Formula & System & Theory & Si-F distance at the transition state (a bond that the reaction forms) [Å] & O-H bond length at the saddle point, shorter of two new bonds [Å] & O···H distance in the TS, longer of the two bonds that form [Å] & Fluorine–hydrogen separation in the transition state for the bond that breaks [Å] & Oxygen–hydrogen separation in the transition state for the bond that breaks [Å] & Silicon–oxygen separation in the transition state for the bond that breaks [Å] \\
\hline
bare α-quartz SiO$_{2}$(0001) reconstructed into surface Si–O–Si bridges & etch step (*O)2SiF2 + HF(g) + H2O(g) → (*O)SiF3 + *OH + H2O(g) (HF breaking the Si-O back bond, with H2O as the proton's relay; once the site has reacted with 2 HF), supercell cross-section 1.44 nm² & r²SCAN+rVV10 & 1.70 & 1.05 & 2.04 & 1.38 & 0.98 & 1.74 \\